Computed values

crystal & symmetry & functional & result \\
\hline
Ti6C4Bi & Cmcm & r²SCAN & electronic density of states at the Fermi level N(E_F) 0.31 per eV per atom \\
BaAg2SnF8 & P2/m & r²SCAN & m_e* at 6° from the ab-plane normal 0.53 m_0; electron effective mass along b 0.55 m_0; effective electron mass at 6° to the a direction 0.61 m_0 \\
C16H14N2O3 & P-1 & r2SCAN+rVV10 & conduction-band density-of-states effective mass 17 m_0; conduction band effective density of states N_c at 300 K 1.7e+21 cm⁻³; ΔE to next CB 0.07 eV; effective mass of holes 13 m_0; valence band DOS mass 15 m_0; VB effective density of states at 300 K 1.5e+21 cm⁻³ \\
BaSr2F6 & I4/mmm & r²SCAN & Sr quadrupolar coupling constant C_Q (absolute value) 9.67 MHz; maximum strontium nuclear quadrupole resonance (NQR) frequency 1.61 MHz \\
YCm4N5 & I4/m & r²SCAN & partial DOS of Y 4d states at E_F per eV and Y atom 0.052; curium 6d projected DOS at the Fermi energy per eV per curium atom 0.054; curium 5f projected DOS at the Fermi energy per eV per curium atom 0.036; partial DOS of N 2p states at E_F per eV and N atom 0.071 \\
K4NpPu3O12 & C2/m & r²SCAN & m_e* 2.90 m_0 \\
C10H8CdN2O2S2 & P21/c & r2SCAN+rVV10 & conduction-band density-of-states effective mass 6.8 m_0; conduction band effective density of states N_c at 300 K 4.5e+20 cm⁻³; ΔE to next CB 0.00 eV; effective mass of holes 4.7 m_0; valence band DOS mass 6.9 m_0; VB effective density of states at 300 K 4.5e+20 cm⁻³ \\
SnNbSe2 & R-3m & r²SCAN & ΔE_f -0.65 eV atom⁻¹ \\